Computed values

Formula, Symmetry, System, Functional, Result
BaCuSnSb, Cmcm, -, r²SCAN, lattice constant a 4.807 angstrom; unit-cell parameter b 18.85 angstrom; lattice parameter c 4.863 angstrom; D_calc 6.652 g/cm3; mean nearest-neighbour distance 2.901 angstrom; shortest interatomic distance 2.635 angstrom
Ta2N, P-31m, "Br substituting for N (site 1 of 2), 1 in 9", r²SCAN, lattice constant a 5.398 angstrom; lattice parameter c 4.987 angstrom; ⟨d⟩ from the doped site to its 6 NNs 2.409 angstrom; relative change in volume per atom 5.263 %